Calculated properties

Formula & Space group & System & Theory & Result \\
\hline
bismuth phosphide (BiP6) & P-1, triclinic & - & GGA-PBEsol & lattice constant a 3.468 Å; lattice constant b 5.628 Å; lattice constant c 7.174 Å; density 5.077 g/cm³; mean distance to the nearest neighbour 2.354 Å; mean distance from Bi to its 6 nearest neighbours 2.894 Å \\
AlTaO4 (aluminum orthotantalate) & Pbcn, orthorhombic & substitutional tungsten on the tantalum site, on 1 of 8 sublattice sites & r²SCAN & lattice constant a 4.469 Å; lattice constant b 11.30 Å; lattice constant c 4.750 Å; mean distance from the doped site to its 6 nearest neighbours 1.986 Å; change in volume per atom -0.160 % \\
titanium cobalt nickel silicide (TiCoNiSi6) & P3m1, trigonal & - & GGA-PBE & lattice constant a 3.693 Å; lattice constant c 10.86 Å \\
magnesium mercury zinc oxide (Mg2HgZnO4) & Amm2, orthorhombic & - & r²SCAN & lattice constant a 3.308 Å; lattice constant b 7.862 Å; lattice constant c 8.429 Å \\
ordered NiGe0.5Si0.5 & Pmn21, orthorhombic & - & GGA-PBEsol & lattice constant a 3.393 Å; lattice constant b 5.234 Å; lattice constant c 5.614 Å; density 7.265 g/cm³; mean distance to the nearest neighbour 2.295 Å; shortest distance between two atoms 2.256 Å \\
ordered W0.5Mo0.5Si2 & Cmmm, orthorhombic & - & GGA-PBE & lattice constant a 4.561 Å; lattice constant b 7.878 Å; lattice constant c 4.563 Å; density 7.943 g/cm³; mean distance to the nearest neighbour 2.611 Å; shortest distance between two atoms 2.601 Å \\
V2S2SeTe & P3m1, trigonal & - & PBE+D3(BJ) & lattice constant a 3.264 Å; lattice constant c 24.56 Å \\
barium strontium hafnium oxide (Ba2SrHf3O9) & Cmmm, orthorhombic & - & GGA-PBE & lattice constant a 5.925 Å; lattice constant b 17.76 Å; lattice constant c 4.187 Å \\